Simulation summary

According to r2SCAN + Landauer transport, the hydrogen impurity at a Σ13 (510)/[001] symmetric tilt grain boundary in face-centered cubic copper (interstitial site, solute coverage 1.02 atoms/nm²) (remark: this method missed its lab check on pure metals' clean boundaries; may not be converged) has a specific resistance added to the clean boundary's of 0.024 fΩ m², a specific resistance of 0.137 fΩ m², a mean electron reflection probability of 13.4 % and a Landauer conductance per area of 0.9783 ×10¹⁵ S/m².

At the PBEsol + Landauer transport level, the nickel-containing Σ = 7 (321)[-111] symmetrical tilt boundary in body-centred cubic Mo (substitutional at Mo site, 2.69 solute atoms/nm²) (remark: the same calculation in r2SCAN missed its lab check on pure metals' clean boundaries; may not be converged) shows a specific resistance added to the clean boundary's of 0.166 fΩ m², a specific resistance of 0.904 fΩ m², a mean electron reflection probability of 52.7 % and a Landauer conductance per area of 0.5825 ×10¹⁵ S/m².

At the LAK + Landauer transport level, Si solute at the Σ5(001) twist GB in bcc W (substitutional at W site, 1.99 solute atoms/nm²) (remark: the same calculation in r2SCAN missed its lab check on pure metals' clean boundaries; may not be converged) shows a specific resistance added to the clean boundary's of -0.42 fΩ m², a specific resistance of 1.87 fΩ m², a mean electron reflection probability of 59.4 % and a Landauer conductance per area of 0.3173 ×10¹⁵ S/m².

According to PBEsol + Landauer transport, Ag at the Σ7(321)[-111] symmetric tilt GB in fcc Ir (substitutional at Ir site, 1.21 solute atoms/nm²) (remark: the same calculation in r2SCAN missed its lab check on pure metals' clean boundaries; may not be converged) has a specific resistance added to the clean boundary's of -0.004 fΩ m², a specific resistance of 0.720 fΩ m², a mean electron reflection probability of 59.2 % and a Landauer conductance per area of 0.8228 ×10¹⁵ S/m².

According to LAK + Landauer transport, the (211) twin boundary in θ-CuAl$_2$ with W at the Al site (GB solute coverage = 1.36 atoms nm⁻²) (remark: the same calculation in r2SCAN missed its lab check on pure metals' clean boundaries; may include another fault beside the boundary; may not be converged) has a specific resistance added to the clean boundary's of 0.099 fΩ m², a specific resistance of 1.05 fΩ m², a mean electron reflection probability of 49.4 % and a Landauer conductance per area of 0.4719 ×10¹⁵ S/m².

According to r2SCAN + Landauer transport, S at the (10-13)[1-210] symmetric tilt grain boundary in hcp Ru (substituting for Ru, 2.25 solute atoms per nm²) (remark: this method missed its lab check on pure metals' clean boundaries; the solute changed the boundary's structure; may not be converged) has a specific resistance added to the clean boundary's of 0.135 fΩ m², a specific resistance of 0.453 fΩ m², a mean electron reflection probability of 44.3 % and a Landauer conductance per area of 0.9781 ×10¹⁵ S/m².

According to r2SCAN + Landauer transport, the Co-substituted Σ5 (210)[001] STGB (Al site) of CsCl-type RuAl (GB solute coverage = 0.84 atoms nm⁻²) (remark: this method missed its lab check on pure metals' clean boundaries; what a magnetic solute adds depends strongly on the functional; the functionals differ on the solute's moment; may not be converged) has a specific resistance added to the clean boundary's of 0.050 fΩ m², a specific resistance of 1.86 fΩ m², a mean electron reflection probability of 71.3 % and a Landauer conductance per area of 0.3837 ×10¹⁵ S/m².

According to r2SCAN + Landauer transport, Co on the Si sublattice at the (101) twin in C54 TiSi$_2$ (solute loading 2.49 atoms nm⁻², a the shortest axis, c the longest) (remark: this method missed its lab check on pure metals' clean boundaries; the functionals differ widely on the added resistance; what a magnetic solute adds depends strongly on the functional; the functionals differ on the solute's moment; may not be converged) has a specific resistance added to the clean boundary's of 0.321 fΩ m², a specific resistance of 1.30 fΩ m², a mean electron reflection probability of 45.6 % and a Landauer conductance per area of 0.3500 ×10¹⁵ S/m².

According to LAK + Landauer transport, a NiAl bicrystal (CsCl structure type) with Ni atoms replaced by Mo at its Σ9 (221)[1-10] symmetric tilt boundary (GB solute coverage = 4.06 atoms nm⁻²) (remark: the same calculation in r2SCAN missed its lab check on pure metals' clean boundaries; a lower structure may exist; may not be converged) has a specific resistance added to the clean boundary's of 0.26 fΩ m², a specific resistance of 1.44 fΩ m², a mean electron reflection probability of 60.4 % and a Landauer conductance per area of 0.4192 ×10¹⁵ S/m².

According to PBEsol + Landauer transport, the Mg impurity in the coherent twin boundary (Σ3 [1-10](111) symmetric tilt) of FCC Rh (substitutional at Rh site, 5.33 solute atoms/nm²) (remark: the same calculation in r2SCAN missed its lab check on pure metals' clean boundaries; may not be converged) has a specific resistance added to the clean boundary's of 0.371 fΩ m², a specific resistance of 0.449 fΩ m², a mean electron reflection probability of 49.7 % and a Landauer conductance per area of 1.108 ×10¹⁵ S/m².

According to LAK + Landauer transport, interstitial B at the Σ9 (221)[1-10] symmetric tilt grain boundary in fluorite CoSi2 (GB solute coverage = 0.79 atoms nm⁻²) (remark: the same calculation in r2SCAN missed its lab check on pure metals' clean boundaries; the solute hardly binds there; the solute's site lies off the boundary plane; may not be converged) has a specific resistance added to the clean boundary's of 0.040 fΩ m².

At the r2SCAN + Landauer transport level, Ni on the Al site at the Σ5 (310)[001] symmetric tilt grain boundary of L1_2 Al$_3$Sc (GB solute coverage = 0.95 atoms nm⁻²) (remark: this method missed its lab check on pure metals' clean boundaries; may not be converged) shows a specific resistance added to the clean boundary's of 0.060 fΩ m², a specific resistance of 1.85 fΩ m², a mean electron reflection probability of 51.7 % and a Landauer conductance per area of 0.2794 ×10¹⁵ S/m².